{"formula": "Ac2Pd2O7", "sg": "Fd-3m, #227", "xc": "DFT-r2SCAN", "volume [Å³/atom]": 14.0}